Formula & System & Theory & Remark & Mean initial-state Pt 4f binding-energy shift (relative to the mean line inside the electrode) [eV] & Lowest initial-state Pt 4f binding-energy shift (relative to the mean line inside the electrode) [eV] & Highest initial-state Pt 4f binding-energy shift (relative to the mean line inside the electrode) [eV] \\
\hline
a-HfO$_2$ between platinum (111) contacts & model's 45 Pt atoms bonded to twelve Pt in the electrode in a stack & PBEsol on r2SCAN geometries & atoms' shifts narrowly missed their lab check; one small model of the interface; the stack has a lower, rebuilt form & -0.04 & -0.18 & 0.06 \\
a-SiO$_2$ between platinum (111) contacts & model's 45 Pt atoms bonded to twelve Pt in the electrode in a stack & PBEsol on r2SCAN geometries & atoms' shifts narrowly missed their lab check; one small model of the interface; the stack has a lower, rebuilt form & -0.04 & -0.19 & 0.12 \\